Computed values

When the Hf-Ti-Nb-Sn compound HfTiNbSn (space group P4mm) is calculated with HSE06 hybrid DFT, the volume is 19.5 Å³ per atom.